Computed values

HSEsol run on Nb3Ir (space group #223) finished: N(E) within ~0.4 eV of EF = 0.465 states/eV per atom
rVV10 run on Hf3SnSe6Te2 (space group #8), free-standing 2D crystal, 1 monolayer finished: calculated electronic band gap = 0.00 eV
vdW-DF3-opt2 run on Hf4ZrSTe9 (space group #8), free-standing 2D crystal, 1 monolayer finished: work function = 5.01 eV
MACE-MPA-0 (machine-learned potential) run on ZnCdSnGeAs4 (space group #1) finished: cell volume per atom = 26.4 Å³/atom